Calculated properties

Crystal; Symmetry; System; Functional; ¹⁷O isotropic hyperfine coupling constant [MHz]; ¹⁷O anisotropic hfi parameter (A∥ − a)/2 [MHz]; CQ(¹⁷O) [MHz]; EFG asymmetry parameter η; Voronoi atomic spin population ρ [electrons]; s-projected spin magnetization within the atom's PAW sphere [electrons]
α-quartz SiO2; P3_221; B dopant on a Si site paired with a C dopant on an O site, charge -1, spin 1, about C1 symmetry, nucleus: O with 2 Si at 1.60 to 1.64 Å, 2.84 Å from the atom with the most spin; DFT-HSE06; -3.69; -2.07; -5.13; 0.24; 0.030; 0.001